Simulation summary

When NpO2(IO3) in Pna21 is calculated with r²SCAN, the ferroelectric switching barrier (upper bound) is 246 meV/atom, the polar double-well depth (upper bound) is 140 meV/atom, the upper bound on the theoretical polarization switching field is 207 MV/cm and the E_nonpolar − E_polar is 140 meV/atom.

When orthorhombic AgBi2InS5 in Cmc2_1 is calculated with r2SCAN with spin–orbit coupling (remark: The undoped crystal's own electrons and holes change the coefficient by 10 μV/K or more up to 10¹⁸ per cm³ at 900 K, and the second set's often at heavier doping and lower temperature too. Those values hang on the gap, and on giving electrons and holes the same relaxation time. r2SCAN usually makes a gap too narrow. HSE06 gives these bands a gap of 1.51 eV), the S_undoped(600 K) is -214 μV K⁻¹ and the S_undoped(900 K) is -107 μV K⁻¹.

When rhombohedral ScIr3Si7 in R-3c is calculated with r²SCAN, the centroid of the Sc-projected phonon DOS is 160 1/cm, the centroid of the Ir-projected phonon DOS is 154 1/cm and the centroid of the Si-projected phonon DOS is 322 1/cm.

We ran r²SCAN on orthorhombic Gd2HfO5 in Pnma (T = 600 K) and found that its 3rd-order/2nd-order force ratio in percent for thermal displacements with classical statistics is 21, its Γ_4ph as a percentage of Γ_total for heat-carrying phonons is 7 and its percentage of κ_lat carried by phonon coherences is 19.

When p-type transport in orthorhombic P4ON6 in Pnnm is calculated with r2SCAN with spin–orbit coupling, the maximum S²σ/τ at 300 K is 25 ×10¹⁰ W/(m K² s), the maximum S²σ/τ at 600 K is 43 ×10¹⁰ W/(m K² s) and the maximum S²σ/τ at 900 K is 48 ×10¹⁰ W/(m K² s).

When electrons in YWN3 in Ama2 is calculated with HSE06 with spin–orbit coupling, the thermoelectric power at 900 K and a carrier density of 1e+18 cm⁻³ is -650 μV K⁻¹, the thermoelectric power at 900 K and a carrier density of 1e+19 cm⁻³ is -452 μV K⁻¹, the thermoelectric power at 900 K and a carrier density of 1e+20 cm⁻³ is -254 μV K⁻¹ and the thermoelectric power at 900 K and a carrier density of 1e+21 cm⁻³ is -74 μV K⁻¹.

When rhombohedral CuTaF6 in R-3 is calculated with HSE, the high-frequency dielectric constant is 2.66, the n is 1.63, the birefringence is 0.042, the reflectivity below the band gap is 0.058 and the electronic contribution to the polarizability is 9.52 Å³ per formula unit.

We ran r2SCAN+rVV10 on monoclinic Ba6Te5Se in C2/m and found that its constant-volume specific heat (Cv, 298 K) is 0.191 J/g·K.

When CB electrons in monoclinic lithium metahafnate in C2/c is calculated with r2SCAN with spin–orbit coupling, the maximum S²σ/τ at 300 K is 9.8 ×10¹⁰ W/(m K² s), the maximum S²σ/τ at 600 K is 28 ×10¹⁰ W/(m K² s) and the maximum S²σ/τ at 900 K is 47 ×10¹⁰ W/(m K² s).

We ran r²SCAN on orthorhombic CsGaH4 in Pnma and found that its frequency ω of the strongest infrared-active mode is 1760 1/cm, its IR intensity of the most intense mode is 839 km/mol, its total IR intensity is 4695 km/mol and its frequency of the highest polar LO mode is 1857 1/cm.

We ran r²SCAN on half-Heusler HfCoBi in F-43m (at 300 K) and found that its frequency below which phonons contribute 50% of κL in 100 nm grains is 88 1/cm and its frequency below which phonons contribute 90% of κL in 100 nm grains is 138 1/cm.

When triclinic Zr9VO20 in P1 is calculated with r2SCAN+U and HSE06 (remark: signs depend on the cell's orientation), the piezoelectric constant e31 is 0.32 C m⁻², the piezoelectric constant e32 is -0.12 C m⁻², the piezoelectric constant e33 is 0.34 C m⁻², the piezoelectric constant e34 is 0.07 C m⁻², the piezoelectric constant e35 is -0.10 C m⁻² and the piezoelectric constant e36 is -0.06 C m⁻².

When IrAsS4 in C2/m is calculated with r2SCAN with spin–orbit coupling (remark: The undoped crystal's own electrons and holes change the coefficient by 10 μV/K or more up to 10¹⁹ per cm³ at 600 K and up to 10²⁰ at 900 K, and the second set's often at heavier doping and lower temperature too. Those values, of which some even have their sign reversed, hang on the gap, and on giving electrons and holes the same relaxation time. r2SCAN usually makes a gap too narrow. HSE06 gives these bands a gap of 0.91 eV), the electrical conductivity per relaxation time σ/τ of the undoped material at 300 K is 0.0030 ×10¹⁸ per Ω m s, the electrical conductivity per relaxation time σ/τ of the undoped material at 600 K is 0.29 ×10¹⁸ per Ω m s and the electrical conductivity per relaxation time σ/τ of the undoped material at 900 K is 1.6 ×10¹⁸ per Ω m s.

We ran r2SCAN+U on Ruddlesden-Popper Sr2CoO4 (remark: has imaginary modes; may be too low, without LO-TO splitting) and found that its phonon cut-off frequency ν_max is 597 1/cm.

When holes in Li3N in P6/mmm is calculated with r2SCAN with spin–orbit coupling, the maximum S²σ/τ at 300 K is 14 ×10¹⁰ W/(m K² s), the maximum S²σ/τ at 600 K is 42 ×10¹⁰ W/(m K² s) and the maximum S²σ/τ at 900 K is 69 ×10¹⁰ W/(m K² s).

We ran r²SCAN on cubic Cu3AsO4 in P-43m (remark: has imaginary modes; without LO-TO splitting) and found that its top zone-centre optical mode is 706 1/cm.